Formula; Symmetry; System; Theory; Remark; Result
InSc₂N₃; No. 139; -2.4% axial strain in the [001] direction; PBEsol on HSE06 bands with spin–orbit coupling; doubtful; "μh (300 K, directional average) 149.0 cm2/V·s; 300 K mobility of holes averaged over directions perpendicular to the stress 215.5 cm2/V·s"
GeSi₃; No. 156; +0.8% equibiaxial strain in (0001); DFT-PBEsol; -; "a-axis lattice constant 3.902 Å; cell parameter along the c axis 6.376 Å; theoretical density 3.098 g/cm³; nearest-neighbor distance averaged over all atoms 2.379 Å; shortest Si nearest-neighbour distance 2.368 Å; maximum distance from Si to its first-shell neighbors 2.421 Å"
MoVSi; No. 216; -; DFT-PBEsol; -; net magnetization 0.35 μ_B/atom
rock-salt TiN; No. 225; -; DFT-PBEsol; -; "electron-phonon coupling parameter 0.671; average distance an electron travels between collisions at 300 K 4.350 nm"